oxidation of the Ge–Si bond in GeH(OH)₂-SiH₃ (a cluster model of SiGe) by aqueous H₂O₂ in the presence of F⁻, multi-step oxidation pathway, 3 extra explicit waters, 1 mol L⁻¹ pre-associated etchant by PBE0-D3(BJ)/SMD//B3LYP-D4 (remark: this method missed its lab check) => relative Gibbs energy of the pre-reactive complex (25 °C, separated reactants as zero) 7.7 kJ mol⁻¹, G_rel of the 1st TS (forming Si–F bond, 25 °C, zero at separated reactants) 61.5 kJ mol⁻¹, free energy at 25 °C of the 1st intermediate, before bond scission, taking the separated reactants as zero 14.4 kJ mol⁻¹, ΔG(INT2) vs. separated reactants (bond broken, site left vacant, 25 °C) 31.2 kJ mol⁻¹, G(Int3) − G(separated reactants), bond broken, nothing in its place, 25 °C 13.5 kJ mol⁻¹, Gibbs energy of the fourth intermediate relative to the separated reactants (with the bond broken and nothing in its place, 25 °C) 43.3 kJ/mol
neutral Ge–Si bond hydrolysis in GeH₂(SiH₃)–SiH₃ (SiGe cluster model) in water, no further explicit waters, etchant at 1 mol/L, direct path with no adduct by ωB97M-V/C-PCM//B3LYP-D4 (remark: this method missed its lab check) => relative Gibbs energy of the pre-reactive complex (25 °C, separated reactants as zero) 17.0 kJ mol⁻¹, ΔG‡ relative to separated reactants (Ge-O forming, Ge-Si breaking, H transfer, 25 °C) 219.3 kJ mol⁻¹, free energy of the product complex with respect to the isolated reactants at 25 °C 24.6 kJ mol⁻¹